Calculated properties

| Compound | Symmetry | Case | Theory | Remark | Average volume per atom [Å3/atom] |
|---|---|---|---|---|---|
| LiBaPb₃B₃N₆ | R3̄m | - | DFT-r2SCAN | - | 15.5 |
| Sn₄Ge₂Se₃Te₃ | P2/m | +0.5% isotropic strain within the (001) plane | DFT-r2SCAN | - | 28.0 |
| CuPbF₆ (copper lead fluoride) | P3̄ | - | DFT-PBEsol | doubtful | 14.6 |
| InGaPAs | Pmm2 | +1.6% isotropic strain within the (001) plane | DFT-r2SCAN | - | 24.6 |